At the r2SCAN meta-GGA level, BeZnSn₂As₄ (I-42m, no. 121) shows a calculated bandgap of 0.48 eV.
At the r2SCAN meta-GGA level, ZrPtGe (F-43m) shows a calculated bandgap of 1.35 eV.
According to r2SCAN+rVV10, Tl2O (R-3m) has a calculated bandgap of 0.79 eV.
According to r2SCAN meta-GGA, β′-AgZn (Pm-3m) has a calculated bandgap of 0.00 eV. Experimentally, AgZn (phase not stated) has a band gap of 0 eV (metallic, no gap).